Simulation summary

compound & symmetry & case & functional & remark & result \\
\hline
Ag5AlS4 & Cc & - & r2SCAN+rVV10 & - & crystal density 5.88 g/cm^3; energy above the lowest-energy combination of other phases 52 meV/atom; atomisation energy per atom 3.57 eV per atom \\
LaRuSiO5 & P2_1 & - & r²SCAN & - & net spin moment 0.00 μB per atom \\
TlFeO(CO3) & P-1 & - & r2SCAN+U & - & formation energy from the elements -1.46 eV per atom \\
ScHg2Sn & I4/mmm & (0 0 1) facet & r2SCAN+rVV10 & - & surface formation energy 0.49 J/m2 \\
Zr(HPO4)F2 & P2 & - & diffusion Monte Carlo on cohesion (with LDA's fixed nodes, against r2SCAN+rVV10) & - & change in cohesive energy on going from DFT to diffusion QMC -0.04 eV per atom \\
Rb4Ge3SiTe6 & P21 & no spin & r2SCAN+rVV10 & - & formation energy from the elements -0.53 eV per atom \\
Han purple (BaCuSi2O6) & I4_1/acd & - & r²SCAN & - & crystal density 4.18 g/cm^3; energy above the lowest-energy combination of other phases -1 meV/atom; atomisation energy per atom 5.93 eV per atom \\
IrO3F & P2_1/c & - & r2SCAN+rVV10 & - & crystal density 7.31 g/cm^3; energy above the lowest-energy combination of other phases 28 meV/atom; atomisation energy per atom 4.27 eV per atom; electronic density of states at the Fermi level N(EF) 0.43 per eV per atom \\
Cr3FeNiSiC & F-43m & - & r²SCAN & the magnetic order is undecided & net spin moment 0.21 μB per atom \\
V2MoIn & Fm-3m & (311) surface & r²SCAN & - & work function φ 3.93 eV \\
Fe6GaGe & Fm-3m & - & r²SCAN & - & modulus of rigidity (G) 69 GPa; Young's modulus of elasticity 180 GPa \\
Au2MnIn & Fm-3m & - & r²SCAN & - & average volume per atom 18.0 Å3/atom \\